Computed values

With EAM (force field), we obtain for a cobalt(110) slab (Fm3̄m, No. 225) (7.4 Å film) a specific surface energy of 2.3 J m⁻². Experimentally, Co (Fm-3m) has a mean surface energy of 2.282 J/m² (high temperature, near melting point).
Calculations on a C3 Nb1 Ta1 Ti1(112̄0) slab (P3m1, No. 156) (4.6 Å film) with PBE (remark: doubtful: it includes the strain energy of another functional's geometry) yield a specific surface energy of 3.6 J m⁻².
With PBE+D3(BJ), we obtain for an Ag1 Li1(101̄0) slab (R3̄m, No. 166) (6.8 Å film) (remark: doubtful: it includes the strain energy of another functional's geometry) a specific surface energy of 1.0 J m⁻².
Calculations on an Al2 As1 Ga3 P4(010) slab (Cm, No. 8) (5.8 Å film) with WC (remark: doubtful: it includes the strain energy of another functional's geometry) yield a specific surface energy of 0.9 J m⁻².
Calculations on a B1 Ga1 P2(112̄0) slab (R3m, No. 160) (5.2 Å film) with MACE-MPA-0 (machine-learned potential) yield a specific surface energy of 0.5 J m⁻².
With PBE, we obtain for an Ag1 Al3 La1(100) slab (I4mm, No. 107) (6.6 Å film) a specific surface energy of 1.1 J m⁻².
With PBE, we obtain for a rock-salt lead selenide(001) slab (Fm3̄m, No. 225) (12.4 Å film) (remark: doubtful: it includes the strain energy of another functional's geometry) a specific surface energy of 0.2 J m⁻².
With MEAM (force field), we obtain for a L12 MnNi₃(111) slab (Pm3̄m, No. 221) (4.0 Å film) a specific surface energy of 1.6 J m⁻².
With PBEsol, we obtain for a C3 Ta1 W2(112̄0) slab (P6̄m2, No. 187) (7.3 Å film) a specific surface energy of 3.7 J m⁻².
With PET-MAD-S 1.6 (machine-learned potential), we obtain for a hafnia(100) slab (P4₂/nmc, No. 137) (10.8 Å film) a specific surface energy of 1.3 J m⁻².
With LDA, we obtain for the (101̄1) surface of gray antimony (Sb) (10.8 Å film) a specific surface energy of 0.4 J m⁻².
With MACE-MPA-0 (machine-learned potential), we obtain for a Cd2 Pb2 S5 Sn1(112̄0) slab (R3m, No. 160) (8.0 Å film) a specific surface energy of 0.1 J m⁻².
Calculations on an Al2 As1 In1 P2(112̄0) slab (P3m1, No. 156) (6.0 Å film) with PBE (remark: doubtful: it includes the strain energy of another functional's geometry) yield a specific surface energy of 0.7 J m⁻².
With PET-MAD-S 1.6 (machine-learned potential), we obtain for a trigonal tellurium(0001) slab (P3₁21, No. 152) (13.9 Å film) a specific surface energy of 0.5 J m⁻².
Calculations on a niobium monoxide(110) slab (Pm3̄m, No. 221) (4.0 Å film) with LDA yield a specific surface energy of 3.3 J m⁻².
Calculations on the (11-20) surface of W2Ag (P-3m1) (11.6 Å film) with r²SCAN (remark: doubtful: it includes the strain energy of another functional's geometry) yield a specific surface energy of 2.4 J m⁻².
Calculations on a titanium dioxide(001) slab (Pnma, No. 62) (18.0 Å film) with SevenNet-l3i5 (machine-learned potential) (remark: doubtful) yield a specific surface energy of 0.7 J m⁻². Experimentally, TiO2 (rutile, P42/mnm) has a mean surface energy of 2.2 J/m² (anhydrous surface).
Calculations on the (0001) surface of Lu2S3 (R-3c) (9.0 Å film) with r²SCAN+D4 (remark: doubtful: it includes the strain energy of another functional's geometry) yield a specific surface energy of 0.4 J m⁻².
With PET-OMAD-S (machine-learned potential), we obtain for a Pb2 S1 Te1(112̄0) slab (R3̄m, No. 166) (4.4 Å film) a specific surface energy of 0.2 J m⁻².
With r²SCAN, we obtain for an As4 Ga5 Sb1(112̄0) slab (R3m, No. 160) (6.1 Å film) (remark: doubtful: it includes the strain energy of another functional's geometry) a specific surface energy of 0.7 J m⁻².
Calculations on a D0a NbNi₃(100) slab (8.4 Å film) with PET-OMat-S (machine-learned potential) yield a specific surface energy of 2.2 J m⁻².
With r²SCAN, we obtain for a δ-titanium hydride(110) slab (7.8 Å film) a specific surface energy of 1.7 J m⁻².
Calculations on a Ge1 S1 Sn1 Te1(112̄0) slab (R3m, No. 160) (4.1 Å film) with LDA (remark: doubtful: it includes the strain energy of another functional's geometry) yield a specific surface energy of 0.3 J m⁻².
With LDA, we obtain for the (001) surface of Al (Fm-3m) (4.0 Å film) a specific surface energy of 1.2 J m⁻². Experimentally, Al (Fm-3m) has a mean surface energy of 0.98 J/m².